Simulation summary

r²SCAN on HSE06 geometries run on rutile tin(IV) oxide, Ca replacing Sn (Ca(Sn)), charge +1, spin 3/2, about Cs symmetry, nucleus: Sn with 6 O at 2.00 to 2.13 Å, 2.13 Å from the atom with the most spin (remark: the ground state is unsure; the isotropic part lacks core polarization) finished: a_iso(¹¹⁹Sn) = 53.0 MHz, axial component b of the tin-119 hyperfine tensor (A∥ = A_iso + 2b) = 1.55 MHz
HSE06 hybrid DFT run on monoclinic gallia, Ca-Sn pair (Ca(Ga)–Sn(Ga)), charge +1, spin 1/2, on the Ga site with 6 O at a mean 2.00 Å and the Ga site with 6 O at a mean 2.00 Å, about C1 symmetry, nucleus: Sn with 6 O at 2.02 to 2.10 Å, part of the defect, 5.03 Å from the atom with the most spin (remark: the isotropic part lacks core polarization) finished: a_iso(¹¹⁹Sn) = 3.24 MHz, axial component b of the tin-119 hyperfine tensor (A∥ = A_iso + 2b) = -0.30 MHz
DD-PBE0 on HSE06 geometries run on C in Fd-3m, Mg on C's site next to Sn on C's site, charge +1, spin 1/2, about Cs symmetry, nucleus: Sn with 6 C at 1.97 to 2.31 Å and 1 Mg at 2.26 Å, part of the defect, 1.99 Å from the atom with the most spin (remark: the isotropic part lacks core polarization) finished: a_iso(¹¹⁹Sn) = 689 MHz, axial component b of the tin-119 hyperfine tensor (A∥ = A_iso + 2b) = -49.4 MHz
PBEsol on HSE06 geometries run on hexagonal gallium mononitride, Sn-vacancy pair (Sn(Ga)–Vac(Ga)), charge 0, spin 1, about Cs symmetry, nucleus: Sn with 4 N at 1.98 to 2.11 Å, part of the defect, 4.62 Å from the atom with the most spin (remark: the isotropic part lacks core polarization) finished: a_iso(¹¹⁹Sn) = 21.8 MHz, axial component b of the tin-119 hyperfine tensor (A∥ = A_iso + 2b) = -1.72 MHz